[MACE-MPA-0 (machine-learned potential)] GaAl3B4N8 in Pmm2 (remark: doubtful: it includes the strain energy of another functional's geometry): E_f = -0.64 eV atom⁻¹